Q: What does hybrid DFT (HSE06) give for the neutral palladium vacancy in HfPdSi in Pnma (supercell of 24 atoms)?
A: The theoretical gap between filled and empty levels is 0.000 eV.